Computed values

We ran PBEsol on HSE06 geometries on Sr on Hf's site next to interstitial Li in monoclinic HfO2 in P21/c (charge 0, spin 1/2, about C1 symmetry, nucleus: Sr with 7 O at 2.27 to 2.52 Å, part of the defect, 4.43 Å from the atom with the most spin) (remark: this charge is never the stable one) and found that its nuclear quadrupole coupling constant of ⁸⁷Sr is 79.1 MHz and its spin-up minus spin-down electron count in the atom's Voronoi cell is 0.011 electrons.

We ran binary-encounter-Bethe (BEB) theory on G0W0 levels//ωB97X-D3(BJ) on gaseous SiH3(OSiMe3) (name: (trimethylsiloxy)silane) (remark: this method missed its lab check) and found that its peak value of the total electron ionisation cross-section Q$_{ion}$ is 18.5 Å².

We ran DD-r²SCAN on interstitial Fe in α-Al2O3 in R-3c (net spin 2 μB at charge +4 and 1 μB at charge +3) (remark: an unsure charge correction; such values missed their lab check) and found that its luminescence band width at 0 K for capture of an electron by the defect with charge +4 is 0.73 eV.

We ran r²SCAN-D4//ωB97X-D3(BJ) on the gas-phase ion-pair formation e⁻ + InCl2(NMe2) → InCl2⁻ + NMe2⁺ (rearranged) + e⁻ (remark: not checked against measurements) and found that its E$_{th}$ (thermochemical, 0 K) is 4.87 eV.

When an arsenic substitutional on silicon paired with a phosphorus substitutional on carbon in 4H-CSi in P6$_{3}$mc, No. 186 (C at the h site, Si at the k site, total moment 0 μB for q = +2 and 1 μB for q = +1, metastable geometry for q = +2) is calculated with hybrid DFT (HSE06) (remark: the same atoms are lower as another defect; one charge is never the lowest (negative U); the pair isn't bound at some charges; from an extrapolated curve; such values missed their lab check), the relaxation energy in charge state +1, from the equilibrium geometry of charge state +2 is 0.51 eV and the HR factor, q = +1, starting at the q = +2 geometry is 16.

We ran DFT-PBEsol on substitutional Cu on a Mo site at the tetragonal MoSi$_{2}$(110)/β-Si$_{3}$N$_{4}$(0001) coincidence interface (interfacial solute density of one atom per 0.53 nm², 3:1 surface cells in coincidence at 29.9°, Si$_{3}$N$_{4}$ side strained by 3.1% and 2.8%) (remark: the same calculation in r2SCAN missed its lab check; an idealized interface, with no sites tried inside the Si3N4; the fracture surfaces are metastable) and found that its free-surface minus interface segregation energy per solute atom (Rice-Wang, negative = embrittling), with the solute on the MoSi$_{2}$ fracture surface is 0.19 eV.

When a beryllium substitutional on tin in ordered inverse spinel O$_{4}$SnZn$_{2}$ in P4$_{1}$22, No. 91 is calculated with G₀W₀@r²SCAN + r²SCAN relaxation energies (remark: the host's gap may be too narrow; the carriers probably lie mostly on the host's atoms; not converged with the cell's size; not checked against measurements), the (+2/+1) charge transition level above the VBM is 1.28 eV and the (-1/-2) charge transition level above the VBM is 1.49 eV.

When the reaction Ge-O-H* + AlMe3 → Ge-O-AlMe2* + CH4 (next cycle's ligand exchange; following O-H* + GeCl4 → O-GeCl3* + HCl and then O-GeCl3* + H2O → O-GeCl2(OH)* + HCl and then O-GeCl2(OH)* + H2O → O-GeCl(OH)2* + HCl and then O-GeCl(OH)2* + H2O → O-Ge(OH)3* + HCl; the grafted Ge is bonded to one O of the surface) on α-cristobalite SiO$_{2}$(101) with a single-silanol surface concentration of 4.9 × 10¹⁴ cm⁻² (1.63 nm² surface cell) is calculated with transition-state theory on RPBE//r²SCAN+rVV10 (remark: r2SCAN+rVV10 missed its lab check on barriers), the log10 of the reaction rate per free site (s⁻¹) from the gas phase at 1 Torr and 400 °C is -1.4, the log10(k$_{f}$/s⁻¹) at 100 °C starting from the adsorbed pre-reaction complex is 7.2, the log10(k$_{f}$/s⁻¹) at 200 °C starting from the adsorbed pre-reaction complex is 8.4, the log10(k$_{f}$/s⁻¹) at 300 °C starting from the adsorbed pre-reaction complex is 9.3 and the log10(k$_{f}$/s⁻¹) at 400 °C starting from the adsorbed pre-reaction complex is 9.9.

We ran r²SCAN+rVV10 on SiHCl3 adsorbed on fluorinated rutile SnO2(110), with 4.7 terminal F and 4.7 bridging F per nm² (coverage 0.78 per nm², intact) (remark: at best metastable, as a reacted form is lower in r2SCAN+rVV10) and found that its sum of the net atomic Bader charges over the adsorbate is 0.05 e and its vacuum-level change caused by the adsorbate is -0.38 eV.

When an O atom (bonded to 1 In and 3 Zn at 1.95 to 2.08 Å) in In-Ga-Zn oxide (amorphous, 1:1:4 metal atomic ratio) (sample 5, generated by quenching, no defect introduced) is calculated with LAK on r²SCAN geometries (remark: such values missed their lab check; a learned potential made the glass), the ¹⁷O NMR quadrupolar coupling parameter C_Q is -2.09 MHz.

We ran HSE06 ΔSCF on r²SCAN+rVV10 geometries on a C atom (bonded to O and W; C-O 1.14 Å, C-W 2.05 Å; one of 2 alike) of intact adsorbed W(CO)6 on bare AlN (10-10) substrate (adsorbed at an areal density of 1.08/nm²) (remark: its lab check passed, but had no case like this; at best metastable, as a reacted form is lower; a bond of the surface opens) and found that its BE(C 1s) relative to E$_{vac}$ of the surface prior to adsorption (single-line experimental calibration) is 290.97 eV.

We ran G0W0@ωB97X-D3(BJ)//ωB97X-D3(BJ) on gaseous Cu(acac)(OH2) (name: (acetylacetonato)(aqua)copper) (remark: not checked against measurements) and found that its vertical ionization energy from occupied level 7 (counted from the HOMO, degenerate levels as one) is 12.0 eV, its vertical ionization energy from occupied level 8 (counted from the HOMO, degenerate levels as one) is 12.6 eV, its vertical ionization energy from occupied level 9 (counted from the HOMO, degenerate levels as one) is 13.3 eV, its vertical ionization energy from occupied level 10 (counted from the HOMO, degenerate levels as one) is 13.3 eV, its vertical ionization energy from occupied level 11 (counted from the HOMO, degenerate levels as one) is 14.0 eV and its vertical ionization energy from occupied level 12 (counted from the HOMO, degenerate levels as one) is 14.2 eV.